Calculated properties

Compound; Symmetry; Case; Theory; Remark; Result
AlNiSr₂; No. 160; -; OFR2; -; enthalpy of formation -0.19 eV atom⁻¹
ZnSnAsSb; Cc; -; r2SCAN+SOC; doubtful: the gap is so narrow that the bands may be crossed or inverted; calculated energy gap 0.02 eV
Ag₃CuV₆; No. 38; -; N12; -; "N(E) within ~0.4 eV of E_F 0.898 states/eV per atom; energy relative to the composition-weighted average of V₃Ag₂ and V₃Cu₂ in their I4/mmm forms 32.09 meV per atom"
ScHfIrPd; F-43m; -; PBEsol; -; atomic volume 17.1 Å³/atom
LaHCl2; R3m; -; DD-r2SCANH; -; calculated energy gap 6.97 eV
chalcopyrite zinc tin nitride; -; +1% (001) biaxial strain; PBEsol; without LO-TO splitting; maximum zone-center phonon frequency (no LO-TO splitting) 633 cm⁻¹
NbP₂Sb₂Ti₃; No. 156; +3% uniaxial strain parallel to [0001]; HSE06; -; calculated energy gap 0.00 eV
C₅Si₂TiW₂; No. 160; +1% uniaxial strain parallel to [0001]; PET-MAD-S 1.6 (machine-learned potential); -; atomic volume 11.8 Å³/atom
CdNY₃; No. 221; -; PBEsol; without LO-TO splitting; maximum zone-center phonon frequency (no LO-TO splitting) 372 cm⁻¹
OSc₂; No. 70; -; MS-PBEl; -; N(E) within ~0.4 eV of E_F 0.625 states/eV per atom
YAl2InO6; R-3; -; HSE06; -; calculated energy gap 5.56 eV
GaGd₃O₆; No. 8; -; HSE06; -; net magnetic moment μ 2.10 μ_B/atom
ordered Sc₂S₂Te₀.₅Se₀.₅; No. 12; -; r2SCAN; without LO-TO splitting; maximum zone-center phonon frequency (no LO-TO splitting) 338 cm⁻¹
N₄ScY₅; No. 12; -; PET-OMat-S (machine-learned potential); -; "shear modulus (VRH average) 46.11 GPa; E_Hill 118.5 GPa; maximum phonon frequency at Γ (simulation cell) 491.6 cm⁻¹; energy relative to the composition-weighted average of Sc₃N₂ and Y₃N₂ in their P3̄m1 forms 37.91 meV per atom; Poisson's ratio (Hill) 0.285; speed of sound (longitudinal, polycrystalline) 5.475 km/s"
Pd2AuCu3; P4/mmm; -; HSE06; -; enthalpy of formation -0.20 eV atom⁻¹
K2SnMg2Te4; C2/m; -; r2SCAN; -; atomic volume 35.0 Å³/atom